DFT results

With DFT (r2SCAN), we obtain for Sr2LaN2Cl (space group #164) a ΔH_f of -1.62 eV per atom.